First-principles data

We ran HSE06 hybrid DFT on Pb2Mg4SSe5 (space group P3m1) and found that its density is 4.436 g/cm³, its average nearest-neighbour interatomic distance is 2.638 Å, its a is 4.245 Å, its c-axis lattice parameter is 22.52 Å and its ⟨dNN⟩ (Mg site, 4-fold coordination) is 2.568 Å.
We ran r2SCAN meta-GGA on orthorhombic CoTiGeSi (space group No. 31) and found that its density is 6.434 g/cm³, its average nearest-neighbour interatomic distance is 2.399 Å, its a is 3.786 Å, its unit cell dimension b is 5.705 Å, its c-axis lattice parameter is 4.959 Å and its ⟨dNN⟩ (Co site, 11-fold coordination) is 2.646 Å.
When tetragonal CuAu₂Sb (space group No. 123) is calculated with r2SCAN meta-GGA, the density is 13.11 g/cm³, the average nearest-neighbour interatomic distance is 2.791 Å, the a is 3.190 Å, the c-axis lattice parameter is 7.211 Å and the ⟨dNN⟩ (Sb site, 14-fold coordination) is 3.209 Å.
When tetragonal AlVSrS₄ (space group No. 125) is calculated with HSE06 hybrid DFT, the density is 2.875 g/cm³, the average nearest-neighbour interatomic distance is 2.393 Å, the a is 7.484 Å, the c-axis lattice parameter is 6.059 Å and the ⟨dNN⟩ (V site, 4-fold coordination) is 2.330 Å.
When Cu9Ni2Au (space group P4/mmm) is calculated with DFT (PBEsol), the density is 10.52 g/cm³, the average nearest-neighbour interatomic distance is 2.498 Å, the a is 3.616 Å, the c-axis lattice parameter is 10.70 Å and the ⟨dNN⟩ (Cu site, 12-fold coordination) is 2.546 Å.
We ran HSE06 hybrid DFT on monoclinic Ti₂ZrPbO₇ (space group No. 11) and found that its density is 5.905 g/cm³, its average nearest-neighbour interatomic distance is 1.948 Å, its a is 6.772 Å, its unit cell dimension b is 3.849 Å, its c-axis lattice parameter is 11.08 Å and its lattice angle β of the conventional cell is 99.66 deg.
When orthorhombic Zr₂BiScBa₂O₉ (space group No. 65) is calculated with r2SCAN meta-GGA, the density is 6.576 g/cm³, the average nearest-neighbour interatomic distance is 2.213 Å, the a is 5.909 Å, the unit cell dimension b is 17.57 Å, the c-axis lattice parameter is 4.161 Å and the ⟨dNN⟩ (Zr site, 6-fold coordination) is 2.084 Å.
When rhombohedral Fe₃Se₃S (space group No. 166) is calculated with r2SCAN meta-GGA, the density is 5.369 g/cm³, the average nearest-neighbour interatomic distance is 2.370 Å, the a is 7.234 Å, the c-axis lattice parameter is 17.87 Å and the mean first-shell distance at the Fe site is 2.458 Å.
When tetragonal Mg₂SnPb₂Se₅ (space group No. 107) is calculated with r2SCAN meta-GGA, the density is 6.200 g/cm³, the average nearest-neighbour interatomic distance is 2.758 Å, the a is 4.209 Å, the c-axis lattice parameter is 29.53 Å and the ⟨dNN⟩ (Mg site, 6-fold coordination) is 2.901 Å.
When tetragonal Sn₂Ag₃Sb (space group No. 123) is calculated with r2SCAN meta-GGA, the density is 8.580 g/cm³, the average nearest-neighbour interatomic distance is 3.117 Å, the a is 3.188 Å, the c-axis lattice parameter is 13.00 Å and the ⟨dNN⟩ (Ag site, 12-fold coordination) is 3.147 Å.
When orthorhombic Al₃Co₃MoTa (space group No. 25) is calculated with r2SCAN meta-GGA, the density is 8.143 g/cm³, the average nearest-neighbour interatomic distance is 2.509 Å, the a is 2.899 Å, the unit cell dimension b is 4.358 Å, the c-axis lattice parameter is 8.631 Å and the ⟨dNN⟩ (Ta site, 14-fold coordination) is 2.793 Å.
When Co2PtMn (space group Pmmm) is calculated with DFT (PBEsol) (remark: not the ground state), the density is 13.23 g/cm³, the average nearest-neighbour interatomic distance is 2.443 Å, the a is 2.592 Å, the unit cell dimension b is 3.414 Å, the c-axis lattice parameter is 5.218 Å and the ⟨dNN⟩ (Mn site, 12-fold coordination) is 2.501 Å.
We ran HSE06 hybrid DFT on tetragonal SnGaAuSe₄ (space group No. 82) and found that its density is 6.178 g/cm³, its average nearest-neighbour interatomic distance is 2.473 Å, its a is 5.830 Å, its c-axis lattice parameter is 11.09 Å and its ⟨dNN⟩ (Au site, 4-fold coordination) is 2.618 Å.
We ran r2SCAN meta-GGA on ScSn2N3 (space group P-3m1) and found that its density is 6.784 g/cm³, its average nearest-neighbour interatomic distance is 2.339 Å, its a is 3.324 Å, its c-axis lattice parameter is 8.296 Å and its ⟨dNN⟩ (Sn site, 6-fold coordination) is 2.408 Å.
When monoclinic AlSeF (space group No. 12) is calculated with r2SCAN+D3(BJ), the density is 3.649 g/cm³, the average nearest-neighbour interatomic distance is 1.953 Å, the unit cell dimension b is 3.704 Å, the c-axis lattice parameter is 5.241 Å, the lattice angle β of the conventional cell is 112.3 deg and the mean first-shell distance at the Al site is 1.717 Å.
When C7H3F2P (space group P21/m) is calculated with r2SCAN+D3(BJ), the density is 1.535 g/cm³, the average nearest-neighbour interatomic distance is 1.248 Å, the a is 3.847 Å, the unit cell dimension b is 7.659 Å, the lattice angle β of the conventional cell is 90.17 deg and the mean first-shell distance at the P site is 1.547 Å.
When AuHg5 (space group P21/m) is calculated with r2SCAN meta-GGA, the density is 13.68 g/cm³, the average nearest-neighbour interatomic distance is 2.871 Å, the a is 4.014 Å, the unit cell dimension b is 8.425 Å, the c-axis lattice parameter is 8.614 Å and the lattice angle β of the conventional cell is 91.19 deg.
When orthorhombic Zn₃MgSe₃Te (space group No. 44) is calculated with HSE06 hybrid DFT, the density is 4.781 g/cm³, the average nearest-neighbour interatomic distance is 2.514 Å, the a is 8.299 Å, the unit cell dimension b is 8.331 Å, the c-axis lattice parameter is 11.75 Å and the ⟨dNN⟩ (Mg site, 4-fold coordination) is 2.607 Å.
We ran r2SCAN meta-GGA on tetragonal WTi₃Ta₄ (space group No. 123) and found that its density is 12.56 g/cm³, its average nearest-neighbour interatomic distance is 2.809 Å, its a is 3.234 Å, its c-axis lattice parameter is 13.29 Å and its ⟨dNN⟩ (Ti site, 8-fold coordination) is 2.844 Å.
When orthorhombic PdIr₃Sc₄ (space group No. 65) is calculated with r2SCAN meta-GGA, the density is 10.56 g/cm³, the average nearest-neighbour interatomic distance is 2.790 Å, the a is 6.376 Å, the unit cell dimension b is 13.36 Å, the c-axis lattice parameter is 3.184 Å and the ⟨dNN⟩ (Ir site, 8-fold coordination) is 2.796 Å.
We ran r2SCAN meta-GGA on Al4SSe5 (space group C2/m) and found that its density is 4.303 g/cm³, its average nearest-neighbour interatomic distance is 2.474 Å, its a is 15.66 Å, its unit cell dimension b is 3.637 Å, its c-axis lattice parameter is 7.495 Å and its lattice angle β of the conventional cell is 104.8 deg.
We ran DFT (PBEsol) on monoclinic Ir₄Co₄W (space group No. 8) and found that its density is 17.51 g/cm³, its average nearest-neighbour interatomic distance is 2.566 Å, its a is 11.11 Å, its unit cell dimension b is 3.650 Å, its c-axis lattice parameter is 7.803 Å and its lattice angle β of the conventional cell is 134.6 deg.
When monoclinic Ga₂Ir (space group No. 12) is calculated with r2SCAN meta-GGA, the density is 11.88 g/cm³, the average nearest-neighbour interatomic distance is 2.537 Å, the a is 9.122 Å, the unit cell dimension b is 3.044 Å, the c-axis lattice parameter is 7.324 Å and the lattice angle β of the conventional cell is 114.3 deg.
We ran HSE06+D3 on orthorhombic PN₂F₅ (space group No. 71) and found that its density is 2.144 g/cm³, its average nearest-neighbour interatomic distance is 1.473 Å, its a is 3.558 Å and its ⟨dNN⟩ (P site, 6-fold coordination) is 1.633 Å.
When monoclinic Al₃AsS₃ (space group No. 8) is calculated with HSE06 hybrid DFT, the density is 2.657 g/cm³, the average nearest-neighbour interatomic distance is 2.257 Å, the a is 12.78 Å, the unit cell dimension b is 3.765 Å, the c-axis lattice parameter is 6.633 Å and the lattice angle β of the conventional cell is 99.24 deg.
When rhombohedral NbLiS₃ (space group No. 148) is calculated with DFT (PBEsol), the density is 3.446 g/cm³, the average nearest-neighbour interatomic distance is 2.368 Å, the a is 6.144 Å, the c-axis lattice parameter is 17.34 Å and the ⟨dNN⟩ (S site, 4-fold coordination) is 2.499 Å.
When Ga2STe2 (space group C2/m) is calculated with r2SCAN+D3(BJ), the density is 4.697 g/cm³, the average nearest-neighbour interatomic distance is 2.388 Å, the a is 15.15 Å, the unit cell dimension b is 4.057 Å, the c-axis lattice parameter is 11.16 Å and the lattice angle β of the conventional cell is 118.4 deg.
We ran r2SCAN meta-GGA on triclinic SnCu₂SiCl₁₂ (space group No. 2) and found that its density is 2.864 g/cm³, its average nearest-neighbour interatomic distance is 2.252 Å, its a is 6.967 Å, its unit cell dimension b is 7.181 Å, its c-axis lattice parameter is 8.820 Å and its mean first-shell distance at the Cl site is 2.416 Å.
When Ba2SO (space group C2/m) (P2/m order with 25% unlike pairs) is calculated with HSE06 hybrid DFT, the density is 5.201 g/cm³ and the average nearest-neighbour interatomic distance is 2.895 Å.
When hexagonal HfSe (space group No. 194) is calculated with DFT (PBEsol), the density is 11.43 g/cm³, the average nearest-neighbour interatomic distance is 2.705 Å, the a is 3.416 Å, the c-axis lattice parameter is 7.404 Å and the ⟨dNN⟩ (Hf site, 6-fold coordination) is 2.705 Å.
When tetragonal ZnFeNb₂ (space group No. 123) is calculated with DFT (PBEsol), the density is 8.692 g/cm³, the average nearest-neighbour interatomic distance is 2.653 Å, the a is 2.856 Å, the c-axis lattice parameter is 7.193 Å and the ⟨dNN⟩ (Nb site, 13-fold coordination) is 2.796 Å.
We ran r2SCAN meta-GGA on tetragonal AlInSe₂ (space group No. 123) and found that its density is 5.425 g/cm³, its average nearest-neighbour interatomic distance is 2.838 Å, its a is 4.014 Å, its c-axis lattice parameter is 5.696 Å and its ⟨dNN⟩ (Al site, 6-fold coordination) is 2.841 Å.